Calculated properties

alpha-Al2O3 [R-3c], Ge on Al's site next to a vacancy of O, charge -1, atom: O with 3 Al at 1.78 to 1.89 Å and 1 Ge at 2.14 Å, 2.1 Å from the defect / PBEsol ΔSCF on r2SCAN geometries (remark: such values missed their lab check) / O 1s XPS chemical shift relative to the defect-free host: -1.42 eV
monoclinic HfO$_{2}$(-111) with hydroxyl coverages of 2.3 OH/nm² (terminal) and 2.3 OH/nm² (bridging), reaction O-Hf(NMe2)3* → O-HfH(NMe2)2* + MeN=CH2 (β-hydride elimination; following O-H* + Hf(NMe2)4 → O-Hf(NMe2)3* + HNMe2; the grafted Hf is bonded to two O of the surface), in-plane supercell area 1.31 nm² / r2SCAN+rVV10 / Hf-H bond length of the newly formed bond in the product: 1.91 Å
Ge-doped polar orthorhombic ZrO$_{2}$ (Pca2₁) with Ge on 6.25% of cation sites, film orientation (111), 0% biaxial strain, Zr$_{30}$Ge$_{2}$O$_{64}$ simulation cell, one quasi-random structure / r2SCAN+rVV10 / volume per cation site: 33.78 Å3 / average polar anion displacement relative to the fluorite structure: 0.236 Å / average in-plane normal stress, (σ$_{1}$ + σ$_{2}$)/2, tension positive: -0.6 GPa
β-Si3N4 [P63/m], Mg on Si's site, charge -2, Cs symmetry, local vibrational mode: the highest of 3, mostly of atoms other than the defect's Mg / PBEsol at r2SCAN's lattice / vibrational frequency in the harmonic approximation: 1199 cm⁻¹
rutile SnO2 [P42/mnm], N on O's site next to a vacancy of O, in the lowest form on its migration path / HSE06 (remark: a rival form or path lies close; not checked against measurements) / relaxation volume (charge state +1, electron reservoir at the VBM): 3.2 Å3 / relaxation volume ΔV$_{rel}$ of the +1 charge state, Fermi energy at the conduction band edge: 12.0 Å3
scandium–selenium neutral-atom pair in isolation, lowest-energy state found, with respect to the isolated atoms / scalar-relativistic LDA (remark: not checked against measurements) / interaction energy ΔE$_{int}$ at 0.6 Å: 697.0 eV / interaction energy ΔE$_{int}$ at 0.7 Å: 425.0 eV / interaction energy ΔE$_{int}$ at 0.8 Å: 271.5 eV / interaction energy ΔE$_{int}$ at 0.9 Å: 175.3 eV / interaction energy ΔE$_{int}$ at 1 Å: 112.2 eV / interaction energy ΔE$_{int}$ at 1.1 Å: 71.54 eV
potassium–rubidium neutral-atom pair in isolation, lowest electronic state found, head-on collision, vs. center-of-mass energy / scalar-relativistic CCSD(T) (remark: not checked against measurements) / r$_{min}$(E = 1000 eV): 0.546 Å
Al$_{0.25}$Ga$_{0.75}$N(000-1):H, reaction Mg(C5H5)2(g) + H* → MgC5H5* + C5H6(g) (exchange with a surface group; the molecule's C atom bonds to the surface group's H atom, and the rest of the molecule stays on the surface) at a surface N atom, 0.75 ML H coverage, 1.04 nm² surface cell / rev-vdW-DF2//r2SCAN+rVV10 (remark: not checked against measurements; one random arrangement of the alloy) / energy of adsorption before reaction, with negative values for bound states: -0.72 eV / reaction energy from separated reactants to separated products: -0.07 eV / reaction energy ΔE, separated reactants → adsorbed products (before desorption): 0.34 eV
ZrSi2-type HfSi$_{2}$, r2SCAN-relaxed structure, c < a < b / r2SCAN+SOC / ballistic conductance per unit area across the (111) plane: 0.372 ×10¹⁵ S/m²
rutile GeO2 [P42/mnm], vacancy of O, charge +1, spin 1/2, about C2v symmetry, nucleus: Ge with 6 O at 1.87 to 1.95 Å, 3.41 Å from the atom with the most spin / HSE06 (remark: this charge is never the stable one; the isotropic part lacks core polarization) / ⁷³Ge principal hyperfine coupling constant of smallest magnitude: -32.4 MHz / ⁷³Ge A-tensor principal component (second largest in magnitude): -32.4 MHz / principal component of A(⁷³Ge) with the largest absolute value: -36.5 MHz
amorphous InGaZnO4, In atom (bonded to 4 O; to 5 O without the defect; 2.76 Å from the defect) at an O vacancy holding one H (charge +1; as H on metal; the missing O was bonded to 3 In and 1 Zn; nearest metals Zn at 2.1 Å, In at 2.1 Å, In at 2.6 Å, In at 2.8 Å and Ga at 3.0 Å) / LAK on r2SCAN geometries (remark: such values missed their lab check, which had only other elements; a learned potential made the glass; the structure isn't a minimum in HSE06) / ¹¹⁵In NQCC (C_Q): -281 MHz
AlMo$_{3}$ [Pm-3n], random substitution of molybdenum by aluminum, 3.1 defects per 100 lattice sites, i.e. 4% of the Mo sublattice / PBEsol / minimum interatomic distance r$_{min}$ for Al-Al pairs: 2.51 Å / minimum Al–Mo nearest-neighbor distance: 2.47 Å / minimum interatomic distance r$_{min}$ for Mo-Mo pairs: 2.34 Å
bixbyite In2O3 [Ia-3], Zr on In's site, on the 24d site with 6 O neighbours at a mean 2.19 Å, with the pure elements as reservoirs / r2SCAN with HSE06 band edges (remark: not checked against measurements) / formation energy for E$_{F}$ in the middle of the band gap: -6.55 eV / lowest-formation-energy charge state at midgap: 1 e
amorphous GaZnO_x (Ga/Zn = 1/5), O atom (bonded to 1 Ga and 3 Zn; 3.48 Å from the defect) at an O vacancy holding two H (charge +2; as one H on metal and a hydroxyl; the missing O was bonded to 2 Ga and 1 Zn; nearest metals Ga at 1.4 Å, Zn at 1.9 Å, Ga at 2.3 Å, Zn at 3.6 Å and Zn at 3.6 Å) / LAK on r2SCAN geometries (remark: such values missed their lab check; a learned potential made the glass; includes a lasting rearrangement of the glass) / C_Q (e²qQ/h) of ¹⁷O: -3.34 MHz
H transfer from adsorbed Hacac to the Ir(111) surface to form adsorbed acetylacetonate, Hacac: acetylacetone (enol), acac: acetylacetonate / harmonic transition-state theory on r2SCAN+rVV10//rev-vdW-DF2 (remark: the same calculation in rev-vdW-DF2 missed its lab check on barriers) / lg(k$_{fwd}$/s⁻¹) at 200 °C: 8.4 / lg(k$_{fwd}$/s⁻¹) at 300 °C: 9.2 / lg(k$_{fwd}$/s⁻¹) at 400 °C: 9.8 / log10 of the reverse reaction rate per site in s⁻¹ at unit coverages and 300 °C: 7.0 / log10 of the reaction probability per incident gas molecule at 300 °C: 0.0
amorphous GaZnO_x (Ga/Zn = 1/2), Ga atom (bonded to 4 O; 2.75 Å from the defect) at an O vacancy holding one H (charge -1; as H on metal; the missing O was bonded to 4 Zn; nearest metals Zn at 1.6 Å, Zn at 1.8 Å, Zn at 1.9 Å, Zn at 2.1 Å and Zn at 2.9 Å) / LAK on r2SCAN geometries (remark: such values missed their lab check; a learned potential made the glass; it may ionize in a larger cell; metals trap two of the electrons, and in HSE06 such forms are almost never as stable as charge +1) / C_Q(⁷¹Ga): 11.1 MHz